DFT results

compound & space group & method & remark & ΔE$_{f}$ [eV/atom] \\
\hline
Zn$_{5}$Sc$_{6}$Si & Cmmm & PET-OMAD-S (machine-learned potential) & - & -0.47 \\
Pt2Co5Al7 & P2/m & TPSS & doubtful: it includes the strain energy of another functional's geometry & -0.70 \\